First-principles data

At the r²SCAN level, IrPt2Sb6 in P-31m shows a mean interband ε2 from 800 to 2500 nm of 16. At the r²SCAN level, NiPdSe3 in P2_1/m shows a mean interband ε2 from 800 to 2500 nm of 26. According to r²SCAN, YHfCu in I4/mmm has a mean interband ε2 from 800 to 2500 nm of 35. At the r2SCAN+rVV10 level, LaSnOTe2 in P4/nmm shows a mean interband ε2 from 800 to 2500 nm of 3.5. At the r²SCAN level, Zr2Ni2In in P4_2/mnm shows a mean interband ε2 from 800 to 2500 nm of 36. At the r²SCAN level, YPd2Au5 in Pbam shows a mean interband ε2 from 800 to 2500 nm of 42. At the r²SCAN level, SrCa2Al9 in R-3m shows a mean interband ε2 from 800 to 2500 nm of 62. According to r²SCAN, NbRh2Au in Pmmn has a mean interband ε2 from 800 to 2500 nm of 46. At the r²SCAN level, Hf3Al in P6_3/mmc shows a mean interband ε2 from 800 to 2500 nm of 45. According to r²SCAN, Ti4BiSb in I4mm has a mean interband ε2 from 800 to 2500 nm of 37. At the r²SCAN level, Sc2AuSi in Amm2 shows a mean interband ε2 from 800 to 2500 nm of 26. According to r²SCAN, Hf3MnIr2 in P4/mmm has a mean interband ε2 from 800 to 2500 nm of 20. According to r²SCAN, Sc6IrSb2 in P-62m has a mean interband ε2 from 800 to 2500 nm of 29. According to r²SCAN, VZn in P4/mmm has a mean interband ε2 from 800 to 2500 nm of 19. According to r2SCAN+rVV10, In4SbTe3 in I4/mmm has a mean interband ε2 from 800 to 2500 nm of 6.5. According to r2SCAN+rVV10, La4Sb2AsSe in P2/m has a mean interband ε2 from 800 to 2500 nm of 1.5.